First-principles data

Compound & System & Functional & Remark & Result \\
\hline
OH-terminated α-cristobalite SiO2(101) with 4.9 single Si-OH groups per nm² & band of the antisymmetric Zr-Cl stretch of Cl bonded to Zr (one mode per cell) at the reacting site after the step Hf-O-H* + ZrCl4 → Hf-O-ZrCl3* + HCl (earlier: HfCl4 binds at O-H and loses Cl as HCl, then H2O replaces the grafted group's Cl with OH, releasing HCl (three times)), 1.6 nm² per periodic cell & r2SCAN+rVV10 & the product may have lower forms & average length of the stretching bonds 2.352 angstrom; k∥ (Cartesian, interatomic, along the bond) 13.8 eV/Å² \\
hydroxylated m-HfO2(-111) with 2.3 terminal and 2.3 bridging OH groups per nm² & band of the C-C stretch of CH3 bonded to C (mixed with the skeletal bend at Zn bonded to C and two O; one mode per cell) at the reacting site after the step O-H* + ZnEt2 → O-ZnEt* + C2H6, 1.3 nm² per periodic cell & r2SCAN+rVV10 & the product may have lower forms & average length of the stretching bonds 1.535 angstrom; k∥ (Cartesian, interatomic, along the bond) 17.3 eV/Å²; participation of the named motion in the band 58 % \\
Al2O3(0001) (α phase, bare surface) & band of the antisymmetric Si-C stretch of CH3 bonded to Si (mixed with the rock of CH3 bonded to Si; one mode per cell) at the reacting site after the step SiMe3(NMe2) → SiMe3* + NMe2*, 1.4 nm² per periodic cell & rev-vdW-DF2 & the product may have lower forms & average length of the stretching bonds 1.875 angstrom \\
OH/H-terminated Ge(100)-(2×1) (one of each per dimer, all OH on the same side of the dimer row) & band of the antisymmetric C-H stretch of CH3 bonded to Si (6 modes per cell) at the reacting site after the step O-H* + SiMe3(NMe2) → O-SiMe3* + HNMe2, 1.3 nm² per periodic cell & PBEsol & the product may have lower forms & average length of the stretching bonds 1.104 angstrom \\
clean (2 × 1) Si(001) surface & band of the antisymmetric P-H stretch of PH2 bonded to Ge (one mode per cell) at the reacting site after the step PH3(g) → PH2* + H* (at the two atoms of one dimer (bare Ge and bare Ge)), 2.4 nm² per periodic cell & PBEsol & the product may have lower forms & average length of the stretching bonds 1.439 angstrom \\
AlN(10-10) fully covered with Al–NH2 and N–H groups (one adsorbate per top-layer Al or N) & band of the Al-N stretch of NH2 bonded to Al (mixed with the motion of the slab's own bonds; 2 modes per cell) at the reacting site before the step N-H* + SiMe3(NMe2) → N-SiMe3* + HNMe2, 0.9 nm² per periodic cell & r2SCAN+rVV10 & - & average length of the stretching bonds 1.829 angstrom; k∥ (Cartesian, interatomic, along the bond) 15.4 eV/Å²; participation of the named motion in the band 70 % \\
otherwise H-covered 4H-SiC(000-1) with bilayer steps & band of the antisymmetric Si-H stretch of SiH3 bonded to Si (one mode per cell) at the reacting site after the step SiH4(g) → SiH3* + H* (at an atom of a step's edge and the lower terrace's nearest (bare Si and bare C); with very narrow terraces), 2.6 nm² cell & rev-vdW-DF2 & the product may have lower forms & average length of the stretching bonds 1.498 angstrom \\
diamond(111), with one H on each top C atom & band of the antisymmetric Mo-O stretch of O bonded to Mo (one mode per cell) at the reacting site after the step C-H* + MoO2Cl2 → C-MoO2Cl* + HCl, 0.9 nm² cell & rev-vdW-DF2 & the product may have lower forms & average length of the stretching bonds 1.695 angstrom \\
(0001) face of beta-Si3N4 carrying 6.0 NH2 sites and 6.0 NH sites per nm² & band of the symmetric Si-C stretch of CH3 bonded to Si (mixed with the Si-N stretch of N bonded to two C and Si; one mode per cell) at the reacting site after the step N-H* + SiMe2(NMe2)2 → N-SiMe2(NMe2)* + HNMe2, 1.5 nm² per periodic cell & rev-vdW-DF2 & the product may have lower forms & average length of the stretching bonds 1.882 angstrom \\
uncovered (0001) face of ruthenium & band of the N-N stretch of NH2 bonded to N and Ru (mixed with the skeletal bend at Ru bonded to N and 9 Ru; one mode per cell) at the reacting site after the step N2H4 → NHNH2* + H* (N2H4 dissociates at a bond to H), 1.0 nm² per periodic cell & rev-vdW-DF2 & the product may have lower forms & average length of the stretching bonds 1.453 angstrom \\